DFT results

Task: estimate the PBEsol ΔSCF on r²SCAN+rVV10 geometries result for a surface Ti atom (bonded to 7 Si, and to N of the adsorbate; level with the adsorbate-free surface's top heavy atom) beside intact adsorbed N2O on pristine C54 TiSi2(001) (areal coverage of 0.64 per square nanometer) (remark: its lab check passed, but had no case like this; the thin slab distorts; the surface is metastable, as it has a lower form; at best metastable, as a reacted form is lower).
Answer: Ti 2p3/2 binding energy shift relative to the substrate peak 0.50 eV

Task: estimate the PBEsol ΔSCF on r²SCAN+rVV10 geometries result for a surface Ti atom (bonded to 5 N, and to C of the adsorbate; level with the adsorbate-free surface's top heavy atom) beside reacted hexafluorobutadiene (split into C4F5 (on Ti) and F (on Ti)) on pristine TiN(100) (areal coverage of 0.86 per square nanometer) (remark: its lab check passed, but had no case like this; other products may be lower).
Answer: Ti 2p3/2 binding energy shift relative to the substrate peak 0.12 eV